optB88-vdW//rev-vdW-DF2 predicts that C₂H₂ surface species on an MoSi₂(112) slab (tetragonal, Si-terminated) (remark: the same calculation in rev-vdW-DF2 missed its lab check) has an adsorption energy (negative if bound) of -2.24 eV and a formation energy (against CH4(g) and H2(g)) of 2.19 eV.
r²SCAN+rVV10 gives AlMe2(OiPr) adsorbed on bare α-quartz SiO2(0001), closed by siloxane bridges (non-dissociative adsorption, θ = 0.70 nm⁻²) (remark: not checked against measurements; counts from the monomer, though the vapour can be largely dimers) an adsorption energy (negative if bound) of -1.07 eV.
rev-vdW-DF2//r²SCAN+rVV10 gives atomic F adsorbed on amorphous HfO2 with 6.7 F per nm² (coverage of 0.84 nm⁻²) (remark: not checked against measurements; one small patch, and a learned potential made the glass; the surface is metastable, as it has a lower form) an adsorption energy (negative if bound) of -3.02 eV and an adsorption energy (against half a free F2 molecule) of -1.84 eV.
rev-vdW-DF2 gives W(NtBu)2(NMe2)2 adsorbed on bare C54-TiSi2(001) (coverage 0.64 per nm², intact) (remark: not checked against measurements; partly dissociated, with a bond stretched by over 18%; the thin slab distorts; the surface is metastable, as it has a lower form; a bond of the surface opens) an adsorption energy (negative if bound) of -3.29 eV.
rev-vdW-DF2//r²SCAN+rVV10 predicts that ScCp3 adsorbed on hydroxylated α-Al2O3(0001), with 15.3 bridging OH per nm² (non-dissociative adsorption, θ = 0.73 nm⁻²) (remark: not checked against measurements) has an adsorption energy (negative if bound) of -0.74 eV.
r²SCAN+rVV10 predicts that GeH₄ on bare C-type (bixbyite) Y₂O₃(111) (non-dissociative adsorption, θ = 0.52 nm⁻²) (remark: not checked against measurements) has an adsorption energy (negative if bound) of -0.46 eV.
vdW-DF2 gives TiBr₄/Ir(111), clean surface (non-dissociative adsorption, θ = 0.98 nm⁻²) (remark: the same calculation in r2SCAN+rVV10 missed its lab check) an adsorption energy (negative if bound) of -1.29 eV.
ωB97M-V//r²SCAN+rVV10 gives pyridine adsorbed on Si(100)-(2×1), with one Cl on each dimer atom (non-dissociative adsorption, θ = 0.85 nm⁻²) (remark: not checked against measurements) an adsorption energy (negative if bound) of -0.33 eV.
RPA+rSE@PBEsol//r²SCAN+rVV10 gives TiCl₄ on clean AlN(101̄0) (non-dissociative adsorption, θ = 1.08 nm⁻²) (remark: not checked against measurements; partly dissociated, with a bond stretched by over 18%) an adsorption energy (negative if bound) of -4.80 eV.
r²SCAN+rVV10//rev-vdW-DF2 predicts that Al(N(CH3)2)F2 adsorbed on Al/Co-terminated CoAl(110) (remark: the same calculation in rev-vdW-DF2 missed its lab check; the slab's lower magnetic state isn't used) has an adsorption energy (negative if bound) of -2.42 eV and a formation energy (against Al(s), CH4(g), NH3(g), HF(g) and H2(g)) of -3.21 eV.
rev-vdW-DF2 predicts that SiMe4 adsorbed on bare RuAl(110) (non-dissociative adsorption, θ = 1.00 nm⁻²) (remark: the same calculation in r2SCAN+rVV10 missed its lab check) has an adsorption energy (negative if bound) of -0.60 eV.
r²SCAN+rVV10//rev-vdW-DF2 predicts that Al(CH₃CH(CH₂)CH₃)2(Me-amd)* on Al–Sc-terminated Al₃Sc(111) (Me-amd: N,N'-dimethylacetamidinate) (remark: the same calculation in rev-vdW-DF2 missed its lab check) has an adsorption energy (negative if bound) of -1.61 eV and a formation energy (against Al(s), CH4(g), NH3(g) and H2(g)) of 8.04 eV.
HSE06-D3//r²SCAN+rVV10 gives N₂O bound to hydroxylated monoclinic ZrO₂(1̄11), areal density of bridging OH 4.5/nm² (non-dissociative adsorption, θ = 0.75 nm⁻²) (remark: not checked against measurements) an adsorption energy (negative if bound) of -0.45 eV.
rev-vdW-DF2//r²SCAN+rVV10 gives hexafluorobutadiene adsorbed on a free monolayer of MoS2, with one top S in 16 missing (non-dissociative adsorption, θ = 0.72 nm⁻²) (remark: not checked against measurements) an adsorption energy (negative if bound) of -0.40 eV.
HSE06-D3//r²SCAN+rVV10 gives H₂O adsorbed on single-layer WS₂ without a substrate (non-dissociative adsorption, θ = 0.72 nm⁻²) (remark: not checked against measurements) an adsorption energy (negative if bound) of -0.17 eV.
rev-vdW-DF2 gives the O₂ adsorbate on Rh(111) precovered with acetylacetonate (acac) at an areal density of 1.3 nm⁻² (1.57 nm² cell, acac: acetylacetonate) (remark: this method missed its lab check on clean surfaces) an adsorption energy (negative if bound) of -1.77 eV.
optB88-vdW//rev-vdW-DF2 predicts that CH₃CH(CH₃)NCCH₂ adsorbed on NiAl(110) exposing both Al and Ni atoms (remark: the same calculation in rev-vdW-DF2 missed its lab check) has an adsorption energy (negative if bound) of -1.87 eV and a formation energy (against CH4(g), NH3(g) and H2(g)) of 4.21 eV.
HSE06-D3//r²SCAN+rVV10 gives SiH2(NHtBu)2 adsorbed on β-Si3N4(0001) with 6.0 NH2 and 6.0 NH per nm² (non-dissociative adsorption, θ = 0.67 nm⁻²) (remark: not checked against measurements) an adsorption energy (negative if bound) of -0.80 eV.
RPBE//rev-vdW-DF2 gives NH3 adsorbed on Si-terminated CoSi2(111) (remark: the same calculation in rev-vdW-DF2 missed its lab check) an adsorption energy (negative if bound) of -0.47 eV.
optB88-vdW//rev-vdW-DF2 predicts that AlF adspecies on the Al termination of Al₃Ta(110) (remark: the same calculation in rev-vdW-DF2 missed its lab check) has an adsorption energy (negative if bound) of -1.19 eV and a formation energy (against Al(s), HF(g) and H2(g)) of -1.34 eV.
rev-vdW-DF2 gives Hf(MeCp)2Me(OMe) adsorbed on bare Ru(0001) (coverage 0.63 per nm², intact) (remark: the same calculation in r2SCAN+rVV10 missed its lab check; partly dissociated, with a bond stretched by over 18%; at best metastable, as a reacted form is lower in r2SCAN+rVV10) an adsorption energy (negative if bound) of -1.93 eV.
RPBE//rev-vdW-DF2 gives Al(CH₃)₂F on Mo(111) (remark: the same calculation in rev-vdW-DF2 missed its lab check) an adsorption energy (negative if bound) of -1.97 eV and a formation energy (against Al(s), CH4(g), HF(g) and H2(g)) of -1.93 eV.
r²SCAN+rVV10 gives atomic H adsorbed on W(110), with half a layer of O in threefold hollows (2×1) (coverage of 0.88 nm⁻²) (remark: not checked against measurements) an adsorption energy (negative if bound) of -2.88 eV and an adsorption energy (against half a free H2 molecule) of -0.54 eV.
r²SCAN+rVV10 gives H2O adsorbed on fluorinated hexagonal La2O3(0001), with 15.0 F per nm² (non-dissociative adsorption, θ = 0.83 nm⁻²) (remark: not checked against measurements; one of several forms of this termination; the surface is metastable, as it has a lower form; a bond of the surface opens) an adsorption energy (negative if bound) of -0.83 eV.